{"compound": "In5P2AsSb2", "space_group": "Cm", "system": "(010) surface, 4.4 Å film", "method": "r2SCAN meta-GGA", "surface energy γ [J/m²]": 0.44}
{"compound": "(110)-oriented In3PAs2 surface", "space_group": "C222_1, #20", "system": "11.4 Å thick film", "method": "SevenNet-0 (machine-learned potential)", "surface energy γ [J/m²]": 0.59}
{"compound": "(110)-oriented Ti2HfCN2 surface", "space_group": "I4/mmm, #139", "system": "6.6 Å thick film", "method": "PET-OMat-S (machine-learned potential)", "surface energy γ [J/m²]": 1.13}
{"compound": "(100)-oriented Ag2CuSn surface", "space_group": "Pmn2_1, #31", "system": "9.5 Å thick film", "method": "PET-OMat-S (machine-learned potential)", "surface energy γ [J/m²]": 0.62}
{"compound": "InN", "space_group": "F-43m", "system": "(110) surface, 16.1 Å film", "method": "DFT (PBE)", "surface energy γ [J/m²]": 1.27}
{"compound": "GaAlO3", "space_group": "R-3", "system": "(11-20) surface, 4.9 Å film", "method": "DFT (PBEsol)", "remark": "doubtful: it includes the strain energy of another functional's geometry", "surface energy γ [J/m²]": 1.89}
{"compound": "TiTaSi4", "space_group": "F222", "system": "(110) surface, 6.2 Å film", "method": "SevenNet-l3i5 (machine-learned potential)", "surface energy γ [J/m²]": 2.29}
{"compound": "(0001)-oriented LiHg3 surface", "space_group": "P6_3/mmc, #194", "system": "4.7 Å thick film", "method": "optB86b-vdW", "remark": "doubtful: it includes the strain energy of another functional's geometry", "surface energy γ [J/m²]": 0.49}
{"compound": "(10-10)-oriented ScAl3O6 surface", "space_group": "P-3m1, #164", "system": "5.4 Å thick film", "method": "SevenNet-l3i5 (machine-learned potential)", "surface energy γ [J/m²]": 0.97}
{"compound": "(10-10)-oriented Na3LiI4 surface", "space_group": "R-3m, #166", "system": "3.9 Å thick film", "method": "PET-OMat-S (machine-learned potential)", "surface energy γ [J/m²]": 0.16}
{"compound": "rock-salt TiC", "space_group": "Fm-3m", "system": "(001) surface, 6.5 Å film", "method": "MACE-MPA-0 (machine-learned potential)", "surface energy γ [J/m²]": 2.25, "experiment": "TiC (Fm-3m): mean surface energy = 1.19 J/m² (polycrystal)"}
{"compound": "B2 CoAl", "space_group": "Pm-3m", "system": "(110) surface, 12.0 Å film", "method": "SevenNet-l3i5 (machine-learned potential)", "surface energy γ [J/m²]": 1.82}
{"compound": "B2NP", "space_group": "P3m1", "system": "(11-20) surface, 8.6 Å film", "method": "revPBE", "remark": "doubtful: it includes the strain energy of another functional's geometry", "surface energy γ [J/m²]": -0.25}
{"compound": "(10-10)-oriented TiMoN2 surface", "space_group": "P-3m1, #164", "system": "9.9 Å thick film", "method": "DFT (PBEsol)", "remark": "doubtful: it includes the strain energy of another functional's geometry", "surface energy γ [J/m²]": 2.17}
{"compound": "(001)-oriented Zr2TiC3 surface", "space_group": "Immm, #71", "system": "9.7 Å thick film", "method": "DFT (PBE)", "surface energy γ [J/m²]": 3.11}
{"compound": "(110)-oriented WMoN surface", "space_group": "Imma, #74", "system": "7.4 Å thick film", "method": "DFT (PBE)", "remark": "doubtful: it includes the strain energy of another functional's geometry", "surface energy γ [J/m²]": 2.67}
{"compound": "(001)-oriented C11b WSi2 surface", "system": "15.6 Å thick film", "method": "DFT (PBEsol)", "surface energy γ [J/m²]": 2.81}
{"compound": "(010)-oriented ZrTiSi2 surface", "space_group": "P2_1/m, #11", "system": "3.7 Å thick film", "method": "PW91", "remark": "doubtful: it includes the strain energy of another functional's geometry", "surface energy γ [J/m²]": 1.80}
{"compound": "(110)-oriented InAlSb2 surface", "space_group": "I-42d, #122", "system": "6.7 Å thick film", "method": "DFT (PBEsol)", "surface energy γ [J/m²]": 0.56}
{"compound": "TiW2", "space_group": "C2/m", "system": "(100) surface, 15.7 Å film", "method": "DFT (PBE)", "surface energy γ [J/m²]": 2.92}
{"compound": "(11-20)-oriented ZnSiP2 surface", "space_group": "R3m, #160", "system": "3.8 Å thick film", "method": "DFT (PBE)", "remark": "doubtful: it includes the strain energy of another functional's geometry", "surface energy γ [J/m²]": 0.43}
{"compound": "(0001)-oriented 4H-Ag surface", "system": "11.8 Å thick film", "method": "r2SCAN meta-GGA", "surface energy γ [J/m²]": 0.89, "experiment": "Ag (Fm-3m): mean surface energy = 1.14 J/m² (crystal-vapor)"}
{"compound": "(010)-oriented GeSi3C3Sn surface", "space_group": "Cm, #8", "system": "10.3 Å thick film", "method": "PET-MAD-S 1.6 (machine-learned potential)", "surface energy γ [J/m²]": 1.94}
{"compound": "(11-20)-oriented InGa2SbAs2 surface", "space_group": "P3m1, #156", "system": "8.6 Å thick film", "method": "DFT (PBE)", "surface energy γ [J/m²]": 0.43}
{"compound": "TiSiO4", "space_group": "Cmmm", "system": "(010) surface, 15.9 Å film", "method": "rigid-ion Morse (force field)", "surface energy γ [J/m²]": 1.72}
{"compound": "(11-20)-oriented CuPt-type InGaAs2 surface", "system": "10.4 Å thick film", "method": "PBEsol+D3", "remark": "doubtful: it includes the strain energy of another functional's geometry", "surface energy γ [J/m²]": 0.76}
{"compound": "(010)-oriented TiIrO4 surface", "space_group": "P2_1/c, #14", "system": "9.7 Å thick film", "method": "PBE+U", "remark": "doubtful: it includes the strain energy of another functional's geometry", "surface energy γ [J/m²]": 1.42}
{"compound": "Ru2Rh", "space_group": "C2/m", "system": "(001) surface, 18.4 Å film", "method": "r2SCAN meta-GGA", "surface energy γ [J/m²]": 2.63}
{"compound": "(110)-oriented OsRuAl4 surface", "space_group": "C2/m, #12", "system": "11.8 Å thick film", "method": "PET-OMAD-S (machine-learned potential)", "surface energy γ [J/m²]": 2.34}
{"compound": "(111)-oriented fluorite-type NiSi2 surface", "system": "9.3 Å thick film", "method": "PET-MAD-S 1.6 (machine-learned potential)", "surface energy γ [J/m²]": 1.28}
{"compound": "(100)-oriented HInO2 surface", "space_group": "Pmn2_1, #31", "system": "10.0 Å thick film", "method": "r2SCAN meta-GGA", "surface energy γ [J/m²]": 1.36}
{"compound": "SiC", "space_group": "R-3m", "system": "(11-20) surface, 13.9 Å film", "method": "rev-vdW-DF2", "remark": "doubtful: it includes the strain energy of another functional's geometry", "surface energy γ [J/m²]": 2.74, "experiment": "SiC (hexagonal, P63mc): mean surface energy = 3 J/m²"}